Calculated properties

- amorphous InGaZnO4, Zn atom (bonded to 4 O; 3.07 Å from the defect) at an O vacancy (charge 0; the missing O was bonded to 1 In, 1 Ga and 1 Zn; nearest metals In at 1.6 Å, Ga at 1.6 Å, Zn at 2.7 Å, Zn at 3.1 Å and Ga at 3.4 Å): r2SCAN (remark: not checked against measurements; a learned potential made the glass; with the core hole its sign may differ) initial-state Zn 1s binding-energy shift (relative to its element's mean in the defect-free film) -0.08 eV, initial-state Zn 1s binding-energy shift (relative to the same atom without the defect) -0.20 eV